First-principles data

| Compound | System | Method | Result |
|---|---|---|---|
| fourth intermediate in the aqueous cleavage of the Ti-O bond of Ti(OH)3-OSi(OH)3 (a cluster model of a silicate of Ti) by H2O2 (keeping its O-O bond) | 3 further explicit waters, etchant at 1 mol/L, a path on which the metal first binds the new group; at this point: with the bond whole and a new group other than water on the metal | B3LYP-D4/C-PCM | Ti(central)–O(leaving) bond length 2.210 Å |
| first intermediate along the aqueous pathway in which H2O2, its O-O bond kept, cleaves the Ti-O bond of Ti(OH)F2-OTi(OH)3 (TiO2 cluster) | 3 further explicit waters, etchant at 1 mol/L, a path on which the metal first binds the new group; at this point: with the bond whole and a new group other than water on the metal | B3LYP-D4/C-PCM | Ti(central)–O(leaving) bond length 1.738 Å |
| gas-phase protolysis Ti(CH3)2Cp2 + CH3OH → Ti(CH3O)(CH3)Cp2 + CH4 | - | ωB97X-D3(BJ) | r_Ti–O (new bond in product 1) 1.84 Å; Mayer bond order of the new Ti-O bond in the first product 1.02; Hirshfeld atomic charge of titanium in product 1 0.37 e; distance between the newly bonded H and C atoms in the second product 1.10 Å; H–C Mayer bond order in the second product (new bond) 1.00 |
| the intermediate in the aqueous cleavage of the Ti-O bond of Ti(OH)3-OTi(OH)3 (a cluster model of TiO2) by F⁻ | 4 further explicit waters, etchant at 1 mol/L, a path on which the metal first binds the new group; at this point: with the bond whole and a new group other than water on the metal | B3LYP-D4/C-PCM | Ti(central)–O(leaving) bond length 1.988 Å; titanium–fluorine distance in the new bond 1.902 Å; entering group–reaction centre–leaving group bond angle 153 ° |
| second transition state in the aqueous cleavage of the Ti-O bond of Ti(OSiH3)2(OH)-OSiH3 (a cluster model of a silicate of Ti) by HF with H3O⁺ | 3 further explicit waters, etchant at 1 mol/L, its parts already together, a path on which the metal first binds the new group; at this point: H transfer | B3LYP-D4/C-PCM | Ti(central)–O(leaving) bond length 2.024 Å; magnitude of the imaginary vibrational frequency 538 cm⁻¹ |
| third intermediate in the aqueous cleavage of the Ti-O bond of Ti(OSiH3)2(OH)-OSiH3 (a cluster model of a silicate of Ti) by HF2⁻ | 3 further explicit waters, etchant at 1 mol/L, a path on which the metal first binds the new group; at this point: with the bond whole and a new group other than water on the metal | B3LYP-D4/C-PCM | Ti(central)–O(leaving) bond length 2.232 Å |
| second TS in HCl-induced cleavage of the Ti-O bond of Ti(OSiH3)2(OH)-OSiH3 in water (cluster model of an Ti silicate) | 3 further explicit waters, etchant at 1 mol/L, its parts already together, a path on which the metal first binds the new group; at this point: Ti-O breaks | B3LYP-D4/C-PCM | Ti(central)–O(leaving) bond length 3.193 Å; magnitude of the imaginary vibrational frequency 57 cm⁻¹ |